When NbAl3 (space group I4/mmm) (D022 structure, under a constant hydrostatic pressure of 4 GPa, in tension along [001], other stresses relaxed, stress and strain counted from the hydrostatic state) is calculated with r2SCAN meta-GGA (remark: past the first instability in r2SCAN), the strain enthalpy at 17.5% tensile strain is 331.7 meV per atom, the strain enthalpy at 20% tensile strain is 412.3 meV per atom, the strain enthalpy at 22.5% tensile strain is 495.7 meV per atom, the strain enthalpy at 25% tensile strain is 580.7 meV per atom, the strain enthalpy at 27.5% tensile strain is 666.0 meV per atom and the strain enthalpy at 30% tensile strain is 750.5 meV per atom.
We ran r2SCAN meta-GGA on PtAl2 (space group #225) (fluorite-type structure, under a constant hydrostatic pressure of 8 GPa, in tension along [100], other stresses relaxed, stress and strain counted from the hydrostatic state) and found that its strain enthalpy at 1% tensile strain is 0.5 meV per atom, its strain enthalpy at 2.5% tensile strain is 3.2 meV per atom, its strain enthalpy at 5% tensile strain is 11.9 meV per atom and its strain enthalpy at 7.5% tensile strain is 25.7 meV per atom.